First-principles data

| Crystal | Functional | Remark | Result |
|---|---|---|---|
| β-Al0.75Ga1.25O3/β-Ga2O3 heterojunction on a (001) β-Al0.5Ga1.5O3 substrate | a dielectric-dependent hybrid + spin-orbit coupling | this method failed a lab check: barrier for holes | VBO (first layer relative to the second layer) -0.052 eV |
| β-Al1.25Ga0.75O3/β-Al1.5Ga0.5O3 on β-Al0.25Ga1.75O3(010) | a dielectric-dependent hybrid + spin-orbit coupling | this method failed a lab check: barrier for holes | VBO (first layer relative to the second layer) 0.078 eV |
| Al0.75Ga0.25As0.75Sb0.25/Ge heterojunction on a (110) Ge substrate | HSE06 + spin-orbit coupling | - | VBO (first layer relative to the second layer) -0.628 eV; calculated band gap Eg of the first layer 1.275 eV; calculated band gap Eg of the second layer 0.716 eV |
| KTaO3/KNbO3 on CaSnO3(001) | a dielectric-dependent hybrid + spin-orbit coupling | - | VBO (first layer relative to the second layer) -0.205 eV; calculated band gap Eg of the first layer 3.811 eV; calculated band gap Eg of the second layer 2.936 eV |
| BiInO3/BiScO3 heterojunction on a (001) BaSnO3 substrate | a dielectric-dependent hybrid + spin-orbit coupling | - | VBO (first layer relative to the second layer) 0.113 eV; calculated band gap Eg of the first layer 3.381 eV; calculated band gap Eg of the second layer 3.422 eV |
| Al0.3125Ga0.6875N/GaN on In0.3125Al0.6875N(0001) | HSE06 + spin-orbit coupling | this method failed a lab check: barrier for holes | VBO (first layer relative to the second layer) -0.175 eV |
| Al0.75Ga0.25N/AlN on AlN(10−10) | HSE06 + spin-orbit coupling | this method failed a lab check: barrier for holes | VBO (first layer relative to the second layer) 0.251 eV |
| NaNbO3/YScO3 heterojunction on a (001) GdScO3 substrate | a dielectric-dependent hybrid + spin-orbit coupling | - | VBO (first layer relative to the second layer) 0.004 eV; calculated band gap Eg of the first layer 3.260 eV; calculated band gap Eg of the second layer 6.651 eV |